DFT results

At the GGA-PBEsol level, the (100) MgLaGa2Al surface in I-4m2, no. 119 (4.3 Å thick) shows a work function of 3.68 eV.
According to OFR2, the point defect H(i)⁰ in TaMoS2Te2 in Pm, no. 6 (supercell size: 24 atoms) (remark: doubtful: the average over energy may be far from the value at the Fermi level itself, and can even change the other way) has a density of states within about 0.4 eV of the Fermi level of 0.491 states/eV per atom.
According to r2SCAN+D3(BJ), the point defect Hf(Zr) in Mg3Zr2 in R-3m, no. 166 (1 of 14 replaced) has a density of states within about 0.4 eV of the Fermi level of 0.692 states/eV per atom.
According to HSEsol, the (11-20) NaGdSe2 surface in R-3m, no. 166 (6.2 Å thick) has a net magnetic moment of 1.75 μB per atom.
According to r²SCAN, HfTa2Si2 in P4/mbm, no. 127 has a formation energy of -0.69 eV per atom.
At the r2SCAN+D3(BJ) level, N substituting for S (site 1 of 3) in In5Ga3Se5S3 in P3m1 (1 in 9) shows a lattice constant a of 3.838 Å, a lattice constant c of 32.43 Å, a mean distance from the doped site to its 3 nearest neighbours of 1.960 Å and a change in volume per atom of -2.328 %.
According to r²SCAN, the point defect Zr(W) (site 1 of 2) in TaW2MoP4 in P3m1, no. 156 (1 of 8 replaced) has a density of states within about 0.4 eV of the Fermi level of 0.375 states/eV per atom.
According to PET-OMat-S (machine-learned potential), CoSn8 in P-62m, no. 189 has a formation energy of 0.00 eV per atom.